Sn at the Σ3 (111)[1-10] symmetric tilt grain boundary in bcc W, one solute atom per 0.70 nm² by r²SCAN (remark: not checked against measurements) → free surface segregation energy E_seg (bulk W substitutional reference, as-cleaved solute site, exothermic negative) -3.49 eV
Ru-segregated W(001)/TiN(001) coincidence interface, one solute per 0.80 nm² of interface, lattice-matched at 8:9 surface cells with a 45° twist, mismatch strain of -0.2% and -0.2% taken up by TiN by r²SCAN (remark: not checked against measurements; an idealized interface, with no sites tried inside the TiN) → free-surface segregation energy in tungsten, solute on the W fracture surface, referenced to a bulk substitutional site (negative if bound) -1.96 eV